First-principles data

With DFT (LDA), we obtain for Co$_{2}$Au$_{5}$Si (Pbam) a density of states within about 0.4 eV of the Fermi level of 0.760 states/eV per atom, a spin polarisation near the Fermi level of -45.02 % and a largest spin moment on one atom of 0.849 μB. With DFT (PBEsol), we obtain for Ga3B5N6Sb2 (Pm) (at 7.5 GPa) a density of states within about 0.4 eV of the Fermi level of 0.134 states/eV per atom. With DFT (PBEsol), we obtain for Ti$_{6}$MoCu (Cmmm) (remark: doubtful: it relaxed to a cell whose proportions differ from the given one's by over 8%) a density of states within about 0.4 eV of the Fermi level of 1.296 states/eV per atom and an energy relative to the I4/mmm order of -2.409 meV/atom. With r2SCAN+D3(BJ), we obtain for C16H8Br8GaS4Se8 (C2/c) (+0.5% uniaxial strain along [001]) a density of states within about 0.4 eV of the Fermi level of 0.068 states/eV per atom.